{"compound": "Ru", "space_group": "#194", "system": "substitutional Al-Ti pair (both on Ru sites), supercell of 96 sites, pair distance 2.77 Å, ideal sites 2.65 Å apart, 4 shared host neighbours", "method": "DFT-r2SCAN", "d_min(Ti-Ru) [Å]": 2.62, "offset Δr(Ti) from the lattice site [Å]": 0.06}